First-principles data

formula	case	functional	remark	result
pristine Ru(0001)	phenylphosphonic acid adsorbed, at a gas pressure of 10 Pa, in a 1.01 nm² simulation cell	transition-state theory on rev-vdW-DF2//r²SCAN+rVV10	this method missed its lab check on desorption	log10 θeq of the intact molecule at 250 °C, neglecting reactions 0.0
amorphous InGaZnO_x (In/Ga/Zn molar ratio 4/2/3)	O atom (bonded to 2 In and 1 Ga; 2.89 Å from the defect) at an O vacancy holding two H (charge +2; as one H on metal and a hydroxyl; the missing O was bonded to 3 In; nearest metals In at 2.1 Å, In at 2.5 Å, Zn at 2.8 Å, In at 2.9 Å and Zn at 3.4 Å)	HSE06 on r²SCAN geometries	such values missed their lab check; a learned potential made the glass	¹⁷O quadrupole coupling constant (C_Q) 5.39 MHz